First-principles data

formula; case; theory; remark; lower limit of the common logarithm of the Ru(0001)-to-SiOCH uptake-rate ratio at 250 °C; lower limit of the common logarithm of the Ru(0001)-to-SiOCH uptake-rate ratio at 350 °C; upper bound of log_10(r_Ru(0001)/r_SiOCH), r = uptake rate, at 250 °C; upper bound of log_10(r_Ru(0001)/r_SiOCH), r = uptake rate, at 350 °C
bare Ru(0001) vs. methylated a-SiO2 as a SiOCH model (2.8 nm⁻² Si-CH3, 1.4 nm⁻² OH); "initial uptake of tricarbonyl(trimethylenemethane)ruthenium after the inhibitor trimethoxy(propyl)silane (100 Pa; a full layer wherever it stays), at 10 Pa precursor"; transition-state theory on rev-vdW-DF2//r²SCAN+rVV10 (no better than guessing on published processes); "this method missed its lab check on sticking probabilities; first steps on ideal surfaces, not a film's selectivity; one patch of a glass that a learned potential made; the limits are for a further step that takes 1 s or no time; the slab may have a lower form; this approach missed its lab check on selectivity; uptake on Ru(0001) may be too high; uptake on SiOCH may be too low"; 0.9; 0.7; 3.3; 4.8